First-principles data

orthorhombic Al3AsP2 [Pmn21, no. 31] by r2SCAN (remark: without LO-TO splitting) -> top zone-centre optical mode 459 cm^-1
rhombohedral Bi2In2STe5 [R3m, no. 160] by rVV10 (remark: without LO-TO splitting) -> top zone-centre optical mode 191 cm^-1
tetragonal Mn-Fe-In compound Mn2FeIn [P4/mmm, no. 123] by HISS (remark: doubtful: this method may have relaxed the cell to another structure than the given one; without LO-TO splitting) -> top zone-centre optical mode 217 cm^-1
Ca2IrH5 [I4mm] by LDA (remark: without LO-TO splitting) -> top zone-centre optical mode 2000 cm^-1
monoclinic barium antimonide BaSb [C2/m, no. 12] by PET-OMAD-S (machine-learned potential) (remark: without LO-TO splitting) -> top zone-centre optical mode 160 cm^-1
In3AlNSb3 [Amm2], +1.5% shear strain between [010] and [001] by PET-OMAD-S (machine-learned potential) (remark: without LO-TO splitting) -> top zone-centre optical mode 446 cm^-1
orthorhombic Al2Ga2P7Sb3 [Imm2, no. 44] by PBEsol (remark: without LO-TO splitting) -> top zone-centre optical mode 414 cm^-1
InGa5BP7 [R3m] by PBEsol (remark: without LO-TO splitting) -> top zone-centre optical mode 704 cm^-1
tetragonal Ba4ClSbTe2 [I4/mmm, no. 139] by SevenNet-l3i5 (machine-learned potential) (remark: without LO-TO splitting) -> top zone-centre optical mode 107 cm^-1
monoclinic magnesium molybdenum selenide MgMoSe4 [C2/c, no. 15] by rVV10 (remark: without LO-TO splitting) -> top zone-centre optical mode 309 cm^-1
orthorhombic AlAsGa3Sb3 [Pmm2, no. 25] by PBEsol (remark: without LO-TO splitting) -> top zone-centre optical mode 331 cm^-1
monoclinic gold aluminum sulfide AuAlS2 [P2/c, no. 13] by HSE06 (remark: without LO-TO splitting) -> top zone-centre optical mode 445 cm^-1
monoclinic lithium palladium oxide Li2PdO3 [C2/m, no. 12] by PBEsol (remark: without LO-TO splitting) -> top zone-centre optical mode 576 cm^-1
trigonal cesium potassium sodium antimonide CsKNaSb [P-3m1, no. 164] by HSE06 (remark: without LO-TO splitting) -> top zone-centre optical mode 143 cm^-1
tetragonal tantalum selenide Ta2Se [P4/nmm, no. 129], +2.4% uniaxial strain along [100] by optB88-vdW (remark: without LO-TO splitting) -> top zone-centre optical mode 207 cm^-1
tetragonal V-Zn-Ga compound VZnGa2 [P4/mmm, no. 123] by MACE-MPA-0 (machine-learned potential) (remark: without LO-TO splitting) -> top zone-centre optical mode 211 cm^-1
tetragonal AsKP2Zn4 [P4/mmm, no. 123], on the lattice of RbZn4P2As by HSE06 (remark: without LO-TO splitting) -> top zone-centre optical mode 308 cm^-1
tetragonal rubidium lithium chloride RbLiCl2 [P4/nmm, no. 129], +1.6% uniaxial strain along [001] by PBEsol (remark: without LO-TO splitting) -> top zone-centre optical mode 386 cm^-1
cubic Ti-Rh-Cu-Sn compound TiRhCuSn [F-43m, no. 216] by BEEF-vdW (remark: without LO-TO splitting) -> top zone-centre optical mode 197 cm^-1
Ba2ZnO2Br2 [C2/m] by MACE-MPA-0 (machine-learned potential) (remark: without LO-TO splitting) -> top zone-centre optical mode 670 cm^-1
orthorhombic Rh-Pt-Al compound RhPtAl2 [Pmmm, no. 47] by MACE-MPA-0 (machine-learned potential) (remark: without LO-TO splitting) -> top zone-centre optical mode 340 cm^-1
rhombohedral BBe2F2KO3 [R32, no. 155] by r2SCAN (remark: without LO-TO splitting) -> top zone-centre optical mode 1313 cm^-1
monoclinic titanium molybdenum carbide Ti2MoC [C2/m, no. 12] by MACE-MPA-0 (machine-learned potential) (remark: without LO-TO splitting) -> top zone-centre optical mode 583 cm^-1
orthorhombic Ta-Al-Co compound Ta2AlCo5 [C222, no. 21], +1.2% uniaxial strain along [100] by r2SCAN (remark: without LO-TO splitting) -> top zone-centre optical mode 377 cm^-1